crystal, symmetry, system, method, remark, result
tetragonal titanium trialuminide, I4/mmm, "unsupported nanowire of diameter 0.61 nm with its axis along [001], made, D022 structure, 16 atoms per repeat, as Al12Ti4", RPBE on rescaled r2SCAN geometries, partly reconstructed from the ideal cut, "g(E_F), electronic density of states per atom at the Fermi level 0.534 states/(eV atom)"
dissociative attachment process e + WHCl4 → Cl + WHCl3⁻ in the gas phase, -, -, PBE0-D3(BJ)//ωB97X-D3(BJ), not checked against measurements, thermochemical onset at 0 K 1.13 eV
Li + In system (two neutral atoms in free space), -, "lowest state found, V(r)/(Z_1Z_2e²/4πε_0r)", scalar-relativistic r2SCAN, not checked against measurements, screening function at an interatomic distance of 1.4 Å 0.00475; screening function at an interatomic distance of 1.5 Å 0.00355; screening function at an interatomic distance of 1.6 Å 0.00261; screening function at an interatomic distance of 1.8 Å 0.00131; screening function at an interatomic distance of 2 Å 0.000415; screening function at an interatomic distance of 2.2 Å -0.000317
monoclinic tetraboron carbide, Cm, nitrogen in an interstitial position, DD-RSH-CAM, a lower state may be missing; this method missed its lab check on levels, 300 K emission peak width (FWHM) for capture of a CBM electron by the 0 charge state 0.38 eV
orthorhombic SrIrIn4, Pmma, "r2SCAN-relaxed structure, b < c < a", LAK + Boltzmann transport with a constant mean free path, the same calculation in r2SCAN missed its lab check, Hall carrier density at 295 K from the absolute value of the average Hall coefficient 0.823 ×10²² cm⁻³; carrier Hall mobility normalised to a mean free path of 1 nm at 295 K 2.51 cm²/(V s)
single O2 molecule in an interstitial position in amorphous 2:1 In-Ga oxide, -, -, DD-PBE0, "a learned potential made the glass; not checked against measurements, and a related check on crystals missed", standard deviation over sites beside voids of the effective correlation energy U 0.53 eV
gas-phase reaction GaCl3(C2H4) → GaCl3 + C2H4, -, -, a collision-limit estimate on ωB97M(2)//PBE0-D3(BJ), not checked against measurements, upper-limit estimate of log10(k_∞ / s⁻¹) at T = 200 °C 12.0; upper-limit estimate of log10(k_∞ / s⁻¹) at T = 300 °C 12.8
"wurtzite AlN alloyed with In and Gd at 16.7% and 16.7% of the cation sites, respectively", -, "cell and ions relaxed to zero stress, single Al32In8Gd8N48 SQS cell", DFT-HSE06, not checked against measurements, a 3.298 Å; cell length c 5.229 Å
amorphous SiO2 surface bearing 4.1 OH groups per nm², -, "reaction O-[C4H12NSi]* + MoOCl4 → O-MoCl4(O[C4H12NSi])* at a full inhibitor layer of bis(dimethylamino)dimethylsilane (bound by SiMe2(NMe2)2 + H* → SiC4H12N* + C2H7N; 2.1 per nm²), cell footprint 1.45 nm²", rev-vdW-DF2//r2SCAN+rVV10, not checked against measurements; its electronic state is in doubt; one patch of a glass that a learned potential made; the slab has a lower form, apparent activation energy relative to the separated reactants 1.50 eV
SiH3 on Mo(111), -, -, r2SCAN+rVV10//rev-vdW-DF2, the same calculation in rev-vdW-DF2 missed its lab check, "formation energy (reference species: SiH4(g), H2(g)) -2.98 eV"
the reaction AlH(CH3)2Cl* → AlH(CH3)Cl* + CH3* on Al-terminated RuAl(100), -, -, r2SCAN+rVV10//rev-vdW-DF2, this method puts whole depositions too far uphill, reaction energy with each species adsorbed separately 0.06 eV
reaction TaI* + H* → Ta* + HI* on Al-terminated Al3Ta(110), -, -, r2SCAN+rVV10//rev-vdW-DF2, this method puts whole depositions too far uphill, reaction energy with each species adsorbed separately 2.25 eV
"MoF6 on the rutile TiO2 (110) surface, bare", -, "coverage 0.87 per nm², reacted: split into MoOF4 (with O from the surface, on O and Ti) and 2 × F (on Ti), 2 Mo-F bonds opened", RPBE-D3//r2SCAN+rVV10, not checked against measurements; depends on the slab's thickness; other products may be lower, adsorption energy of the reacted state relative to the gas-phase molecule (negative if exothermic) -2.02 eV
(110) facet of polar orthorhombic Hf0.5Zr0.5O2 (space group Pca21), -, "polar axis c, with water at a chemical potential of -1.0 eV from a free molecule's energy at 0 K, lowest termination found", r2SCAN+rVV10, not checked against measurements, water coverage 8.1 H2O per nm²
C49 hafnium digermanide, -, "r2SCAN cell and atomic positions, with b > a > c", r2SCAN+SOC + Boltzmann transport with a constant mean free path, the same calculation in r2SCAN missed its lab check; so anisotropic that a polycrystal's value can lie far from the mean, Hall carrier density at 295 K from the absolute value of the average Hall coefficient 0.309 ×10²² cm⁻³; carrier Hall mobility normalised to a mean free path of 1 nm at 295 K 8.58 cm²/(V s)
elementary step SiHCl* → SiH* + Cl* at the Ni/Si-terminated (111) surface of NiSi, -, -, optB88-vdW//rev-vdW-DF2, not checked against measurements, reaction energy with each species adsorbed separately -0.83 eV
gas-phase dissociation SeMeCl⁻ → SeMe + Cl⁻, -, -, ωB97M-V//ωB97X-D3(BJ), not checked against measurements, D(0 K) 0.46 eV
gas-phase dissociation Ru(Me-amd)2(CO)⁻ (rearranged) → Ru(Me-amd)(CO)⁻ + Me-amd, -, "Me-amd: N,N'-dimethylacetamidinato", ωB97M-V//ωB97X-D3(BJ), not checked against measurements, D(0 K) 3.48 eV
reaction Co(Me-amd)* → Co(CH3NC(CH2)NCH3)* + H* on Si-terminated CoSi2(111), -, "Me-amd: N,N'-dimethylacetamidinate", harmonic transition-state theory on r2SCAN+rVV10//rev-vdW-DF2, the same calculation in rev-vdW-DF2 missed its lab check on barriers, "lg(k_fwd/s⁻¹) at 200 °C -2.0; lg(k_fwd/s⁻¹) at 300 °C 0.3; lg(k_fwd/s⁻¹) at 400 °C 2.0; log10(k_rev/s⁻¹) at 300 °C, per site at unit coverages 6.0"
gas-phase dissociation C2F5CH=CH2⁻ (much stretched) → CF3CFCHCH2 + F⁻, -, "parent molecule: 3,3,4,4,4-pentafluoro-1-butene", ωB97M-V//ωB97X-D3(BJ), not checked against measurements; the ion is at best metastable; a dipole-bound anion wouldn't show in this basis, D(0 K) 0.91 eV
(111)-oriented bixbyite-phase Y2O3 with HF adsorbed on its previously bare surface at an areal density of 3.1 nm⁻², -, "reaction HF(g) → HF(surface, split or whole), simulation cell with a 1.94 nm² cross-section parallel to the surface", r2SCAN+rVV10, not checked against measurements, "integral reaction energy at this coverage, averaged from zero coverage -2.68 eV; ΔE_r averaged over the coverage interval starting at 1.5 nm⁻² and ending at this coverage -2.38 eV"
homonuclear pair of neutral oxygen atoms in isolation, -, "state: lowest found, energy reference: free atoms", scalar-relativistic r2SCAN, not checked against measurements, interaction energy ΔE_int at 0.07 Å 8408.8 eV; interaction energy ΔE_int at 0.1 Å 5020.0 eV; interaction energy ΔE_int at 0.125 Å 3522.6 eV; interaction energy ΔE_int at 0.15 Å 2581.2 eV; interaction energy ΔE_int at 0.2 Å 1524.3 eV; interaction energy ΔE_int at 0.25 Å 993.9 eV
gas-phase dissociative ionization e⁻ + Hf(iPr)(OMe)3 → Hf(iPr)(OMe)2⁺ (rearranged) + OCH3 + 2 e⁻, -, -, ωB97M-V//ωB97X-D3(BJ), not checked against measurements, thermochemical onset at 0 K 10.86 eV
H-terminated Si(001)-(2×1), -, "reaction SnH4(g) + H* → SnH3* + H2(g) (exchange with a surface group; the molecule's Sn atom gives one of its own H atoms to the leaving group, and takes the surface's) at a surface Si atom, cell cross-section 2.36 nm² parallel to the surface", rev-vdW-DF2//r2SCAN+rVV10, not checked against measurements, "pre-reaction adsorption energy, negative when bound -0.22 eV; reaction energy ΔE, separated reactants → separated products -0.51 eV; energy of reaction from isolated reactants to adsorbed products, before any product desorbs -0.54 eV; desorption energy of the gas-phase product 0.04 eV"